{"formula": "GaSCl", "sg": "P21/m", "xc": "HSE06+D3", "minimum optical phonon frequency ω_min at the Γ point (imaginary modes negative) [1/cm]": 59.93}
{"formula": "FrK4Br5", "sg": "Immm", "xc": "r²SCAN", "minimum optical phonon frequency ω_min at the Γ point (imaginary modes negative) [1/cm]": 21.52, "mean high-frequency relative permittivity": 2.468, "long-wavelength refractive index n∞ averaged over polarisation directions": 1.571}
{"formula": "TiAl3-type TaPd3", "case": "(001)-plane biaxial strain: +1.5%", "xc": "EAM (force field)", "minimum optical phonon frequency ω_min at the Γ point (imaginary modes negative) [1/cm]": 97.46}
{"formula": "Zn4S3Se", "sg": "P-4m2", "xc": "CHGNet 0.3.0 (machine-learned potential)", "minimum optical phonon frequency ω_min at the Γ point (imaginary modes negative) [1/cm]": 41.77}
{"formula": "Zn5S4Se", "sg": "R3m", "xc": "Stillinger-Weber (force field)", "minimum optical phonon frequency ω_min at the Γ point (imaginary modes negative) [1/cm]": 46.84}
{"formula": "Mg2Cd3S3Se2", "sg": "R3m", "case": "under biaxial strain of +3% in the (0001) plane, other dimensions fixed", "xc": "PET-MAD-S 1.6+D3(BJ) (machine-learned potential)", "minimum optical phonon frequency ω_min at the Γ point (imaginary modes negative) [1/cm]": 31.15}
{"formula": "Mg2In2O5", "sg": "R3m", "case": "[0001] axis strained uniaxially by -1.5%", "xc": "GGA-PBEsol", "minimum optical phonon frequency ω_min at the Γ point (imaginary modes negative) [1/cm]": 63.56, "mean high-frequency relative permittivity": 4.114, "long-wavelength refractive index n∞ averaged over polarisation directions": 2.028, "refractive index difference ne − no": -0.061}
{"formula": "PdNiO2", "sg": "R-3m", "case": "under biaxial strain of +1% in the (0001) plane, other dimensions fixed", "xc": "r²SCAN", "minimum optical phonon frequency ω_min at the Γ point (imaginary modes negative) [1/cm]": 145.9}